Within r2SCAN+rVV10, NiSi(011) [Pnma]/Na2S(111) [Fm-3m] (remark: this method failed a lab check: work of separation) is found to have a work of separation of 0.72 J/m2.
Pm-3m LaMg(100) on R-3m LiPb(10-11) was studied in r2SCAN+rVV10, where its work of separation equals 1.80 J/m2, its shortest interatomic distance across the interface equals 3.18 Å and its contact potential equals -1.57 eV.
Cu6Sn5(001) [C2/c]/CdTe(110) [F-43m] was studied in r2SCAN+rVV10 (remark: this method failed a lab check: work of separation), where its work of separation equals 0.73 J/m2.
Within r2SCAN+rVV10, P-6m2 InSe(0001) on P4/mmm K2PdCl4(100) is found to have a work of separation of 0.16 J/m2, a shortest interatomic distance across the interface of 3.38 Å and an interface dipole of 0.67 eV.
a Mo(110)/LaGaO3(120) (orthorhombic perovskite type) stack was studied in r2SCAN+rVV10 (remark: the interface didn't stay intact; this method failed its lab check), where its work of separation equals 2.17 J/m2, its Wad (capped at 2γ_metal) equals 2.17 J/m2 and its equilibrium contact angle equals 111 deg.
a Pb(001)/GeO2(101) (rutile structure) stack was studied in r2SCAN+rVV10 (remark: this method failed a lab check: a work of adhesion's change between two substrates), where its work of separation equals 0.84 J/m2 and its Wad (capped at 2γ_metal) equals 0.84 J/m2.
CdS(0001)A [P63mc]/Fe2O3(0001) [R-3c] was studied in r2SCAN+rVV10, where its work of separation equals 1.15 J/m2, its shortest interatomic distance across the interface equals 2.30 Å and its interface dipole equals 0.59 eV.
Within r2SCAN+rVV10, FeNi(100) [P4/mmm]/TaB2(10-11) [P6/mmm] is found to have a work of separation of 3.79 J/m2, a shortest interatomic distance across the interface of 1.90 Å and a contact potential of -0.03 eV.
HfO2(10-1) [P21/c]/SrZnF4(101) [I41/a] was studied in r2SCAN+rVV10, where its work of separation equals 1.51 J/m2, its shortest interatomic distance across the interface equals 1.93 Å and its interface dipole equals 0.50 eV.
MoSe2(0001) [P63/mmc]/Cu3TaSe4(110) [P-43m] was studied in r2SCAN+rVV10, where its work of separation equals 0.36 J/m2, its shortest interatomic distance across the interface equals 2.36 Å and its interface dipole equals -0.41 eV.
a Ru(0001)/LaPO4(001) (monazite type) stack was studied in r2SCAN+rVV10 (remark: this method failed a lab check: a work of adhesion's change between two substrates), where its work of separation equals 1.05 J/m2, its Wad (capped at 2γ_metal) equals 1.05 J/m2 and its equilibrium contact angle equals 132 deg.
Within r2SCAN+rVV10, F-43m GaSb(110) on Pm-3m SrZrO3(110) is found to have a work of separation of 1.29 J/m2, a shortest interatomic distance across the interface of 1.92 Å and an interface dipole of 1.32 eV.
Within r2SCAN+rVV10, Si3N4(10-10) [P31c]/FeSi(110) [P213] is found to have a work of separation of 2.98 J/m2, a shortest interatomic distance across the interface of 1.73 Å and an interface dipole of -0.94 eV.
InSb(110) [F-43m]/ScAlN2(100) [Pmc21] [wurtzite (11-20)] was studied in r2SCAN+rVV10, where its work of separation equals 0.77 J/m2, its shortest interatomic distance across the interface equals 2.12 Å and its interface dipole equals 2.28 eV.
Within r2SCAN+rVV10, ScN(100) [Fm-3m]/GaSb(100) [F-43m] is found to have a work of separation of 0.96 J/m2, a shortest interatomic distance across the interface of 1.97 Å and an interface dipole of -1.32 eV.
Hf(10-11) [P63/mmc]/MgAl2O4(110) [Fd-3m] was studied in r2SCAN+rVV10 (remark: this method failed a lab check: work of separation), where its work of separation equals 2.10 J/m2.
Within r2SCAN+rVV10, AuSn4(001) [Ccce]/Pd(100) [Fm-3m] is found to have a work of separation of 3.32 J/m2, a shortest interatomic distance across the interface of 2.56 Å and a contact potential of -0.80 eV.
Within r2SCAN+rVV10, Ag3Sn(001) [Pmmn]/MgTe2O5(010) [Pbcn] (remark: this method failed a lab check: work of separation) is found to have a work of separation of 0.51 J/m2.
P63mc MoN(10-11) on P63/mcm Hf5Si3(10-10) was studied in r2SCAN+rVV10, where its work of separation equals 4.95 J/m2, its shortest interatomic distance across the interface equals 2.24 Å and its contact potential equals 0.20 eV.
Within r2SCAN+rVV10, Sn(100) on Ni2B(112) (CuAl2 structure) is found to have a work of separation of 2.49 J/m2, a Wad (capped at 2γ_metal) of 1.19 J/m2, an equilibrium contact angle of 0 deg and an interfacial spacing d of 1.62 Å.
Within r2SCAN+rVV10, Cu(110) [Fm-3m]/Bi12GeO20(110) [I23] (remark: this method failed a lab check: work of separation) is found to have a work of separation of 1.08 J/m2.
CuAlTe2(103) [I-42d]/CuGaTe2(103) [I-42d], lattice match 2 was studied in r2SCAN+rVV10, where its work of separation equals 1.37 J/m2, its shortest interatomic distance across the interface equals 2.56 Å and its interface dipole equals 0.31 eV.
an Al(111)/LaB6(111) (calcium hexaboride type) stack was studied in r2SCAN+rVV10, where its work of separation equals 1.38 J/m2, its Wad (capped at 2γ_metal) equals 1.38 J/m2, its equilibrium contact angle equals 70 deg and its interfacial spacing d equals 1.88 Å.
Within r2SCAN+rVV10, BAs(110) [F-43m]/ZnSnAs2(110) [I-42d] is found to have a work of separation of 1.34 J/m2, a shortest interatomic distance across the interface of 2.05 Å and an interface dipole of 0.64 eV.